The reaction Si-H* + Zr(NMe2)4 → Si-Zr(NMe2)3* + HNMe2 (ligand exchange on a hydrogen-ended surface) on H/Si0.5Ge0.5(100)-(2×1) with 1 H on every dimer atom (surface supercell of 1.22 nm²) was studied in rev-vdW-DF2//r2SCAN+rVV10 (remark: not checked against measurements; one random arrangement of the alloy), where its reactant adsorption energy (negative if bound) equals -0.62 eV, its E(separated products) − E(separated reactants) equals -0.24 eV, its energy change from separated reactants to products still adsorbed on the surface equals -0.52 eV and its desorption energy of the gas-phase product equals 0.28 eV.
Within HISS, an O vacancy with added NH near the interface of amorphous SiO2 on amorphous InGaZnO4 (model 2) (1.7 Å into the amorphous SiO2 from interface 1) (remark: one site in one model; one charge is only metastable; the passivant doesn't stay bonded at the defect; includes a wider rearrangement of the stack; the same calculation in HSE06 missed its lab check) is found to have a (+4/+3) charge transition level above the VBM of amorphous InGaZnO4 of -0.41 eV.
Within detailed balance with unit sticking on r2SCAN+rVV10//rev-vdW-DF2, HCHO adsorbed on the Al/Ir-terminated IrAl(110) surface (remark: the same calculation in rev-vdW-DF2 missed its lab check on binding energies) is found to have a log10 of the desorption rate constant in s⁻¹ at 200 °C of 1.7, a log10 of the desorption rate constant in s⁻¹ at 300 °C of 4.4 and a log10 of the desorption rate constant in s⁻¹ at 400 °C of 6.3.
interstitial O in non-crystalline In-Zn oxide of metal ratio In:Zn = 2:1 (site with a peroxide configuration at q = 0, one O bonded to two In (2.11, 2.23 Å), the other to Zn (1.97 Å) and In (2.20 Å), E_F at the CBM, referenced to ½O2) was studied in HISS (remark: a learned potential made the glass; not checked against measurements, and a related check on crystals missed; one site in one model), where its defect formation energy, q = 0 equals 0.52 eV and its defect formation energy, q = -2 equals -0.86 eV.
surface decomposition of SiF3I* to SiF2I* + F* on the Si termination of CoSi2(111) was studied in RPBE//rev-vdW-DF2 (remark: a lower path, on which other bonds change too, may exist; the reactant is unbound in this method, so this means little), where its E_TS − E_IS, with the adsorbed reactant as initial state equals 1.34 eV.
Within r2SCAN molecular dynamics, the recoil ejection of Si(OH) from the surface of α-cristobalite SiO2(101) with 4.9 single silanols per nm² (25.19 eV center-of-mass recoil of Si(OH) along the outward normal, with its Si atom 1.59 Å below the highest atom and 3 Si-O bonds to the substrate, cell area 1.63 nm², T = 0 K, one trajectory) is found to have a height gain of the Si(OH) after 5.23 fs of 0.530 angstrom, a height gain of the Si(OH) after 10.66 fs of 1.03 angstrom, a height gain of the Si(OH) after 17.54 fs of 1.55 angstrom, a height gain of the Si(OH) after 25.41 fs of 2.04 angstrom, a height gain of the Si(OH) after 34.8 fs of 2.53 angstrom and a height gain of the Si(OH) after 45.87 fs of 3.03 angstrom.
Within ωB97M-V//ωB97X-D3(BJ), the gas-phase DI process e⁻ + Co(NH2)2 → 2e⁻ + Co(NH2)⁺ + NH2 (remark: not checked against measurements) is found to have a 0 K thermochemical threshold energy of 10.78 eV.
Within r2SCAN-D4//ωB97X-D3(BJ), the gas-phase dissociative electron attachment e⁻ + CH2(SiMe3)2 → (CH3)3SiCH2Si(CH2)(CH3)2⁻ + H (parent molecule: bis(trimethylsilyl)methane) (remark: not checked against measurements) is found to have a 0 K thermochemical threshold energy of 3.20 eV.
Within HSE06 on r2SCAN geometries, an O atom (bonded to 2 Ga and 1 Zn; 2.94 Å from the defect) at an O vacancy holding one H (charge +1; as H on metal; the missing O was bonded to 2 Ga and 2 Zn; nearest metals Ga at 1.8 Å, Ga at 1.9 Å, Zn at 2.6 Å, Zn at 3.3 Å and Zn at 3.6 Å) in InGaZnO4 in a low-density amorphous state at 5.24 g/cm³ (remark: such values missed their lab check; a learned potential made the glass) is found to have an oxygen-17 quadrupolar coupling C_Q of 5.35 MHz.
the 180° domain wall parallel to (10-10) in Al0.917B0.083N (wurtzite, P6_3mc) (zigzag inversion domain boundary (IDB*), single random configuration of 216 sites) was studied in r2SCAN+rVV10, where its single-domain lattice constant a equals 3.061 angstrom and its single-domain lattice parameter c equals 4.909 angstrom.
ABC-type thermal ALD of Rh on Rh(111) (A = [RhCl(PF3)2]2, B = O2, C = H2) (doses: 10 Pa for 2 s then 100 Pa for 10 s then 100 Pa for 10 s, with 5 s purges) was studied in a mean-field microkinetic model on optB88-vdW//rev-vdW-DF2 (worse than guessing on published processes) (remark: this model missed its lab check; self-limited growth; the cycles swing, perhaps falsely, and their mean is taken), where its net growth per cycle (GPC) of Rh at 100 °C equals 1.5 atoms/nm².
AlMe2(OiPr) adsorbed on hydroxylated α-Al2O3(0001), with 15.3 bridging OH per nm² (adsorbed as the whole molecule, 0.73 per square nanometre) was studied in RPBE-D3//r2SCAN+rVV10 (remark: not checked against measurements; counts from the monomer, though the vapour can be largely dimers), where its adsorbate binding energy E_b (more negative = stronger binding) equals -1.98 eV.
Within r2SCAN, an In atom (with a share of the trapped electrons; neighbours O at 2.14, 2.15 and 2.26 Å; nearest metal Zn at 2.53 Å; 2.33 Å from the defect) at an O vacancy holding one H (charge -1; as H on metal; the missing O was bonded to 1 In, 1 Ga and 2 Zn; nearest metals Zn at 2.1 Å, In at 2.3 Å, Zn at 2.3 Å, Ga at 2.5 Å and Ga at 3.4 Å) in amorphous oxide with a metal composition of In:Ga:Zn = 1:1:2 (remark: such values missed their lab check, which had only other elements; a learned potential made the glass; metals trap two of the electrons, and in HSE06 such forms are almost never as stable as charge +1; includes a lasting rearrangement of the glass) is found to have a C_Q(¹¹⁵In) of -320 MHz and an EFG asymmetry parameter η of 0.43.
Within PBEsol, the 60° dislocation with Burgers vector 1/2⟨110⟩ in Au (gold) (Fm-3m) (b ∥ ⟨110⟩ with b = 1/2⟨110⟩, ξ ∥ ⟨110⟩, (111) glide plane, periodic array of dipoles with cores spaced 22 Å) (remark: not checked against measurements) is found to have a lowest Voronoi volume change per atom with respect to the bulk, dislocation core of -1.3 %, a max. ΔV/V_bulk of the atomic Voronoi cells at the core of 4.7 % and a distance over which the edge component of the slip rises from 25% to 75% of its total of 12.7 angstrom.
Hf0.5Zr0.5O2:Ca (Pca2₁, 3.12% cation-site substitution, 1.56% of O sites vacant for charge balance) ((111) epitaxial film, biaxial strain of 0%, alloy modelled by one Zr16Hf15CaO63 SQS, spatially uniform switching by oxygen transit through the metal planes, via Pbcm) was studied in r2SCAN (remark: the same calculation in r2SCAN+rVV10 missed its lab check; real films switch at far lower fields), where its E_c,int from the path's maximum slope, forward direction equals 18.4 MV/cm and its ideal coercive field from the steepest point of the switching energy profile, backward equals 17.5 MV/cm.
Within HSE06+rVV10 on r2SCAN+rVV10 geometries, lone Ag atom on a substrate-free pristine GaSe single layer (remark: the same calculation in r2SCAN+rVV10 missed its lab check) is found to have an adsorption energy at the most stable site, relative to the isolated atom (positive = bound) of 0.53 eV and an E_TS − E_free atom for penetration through the sheet of 0.79 eV.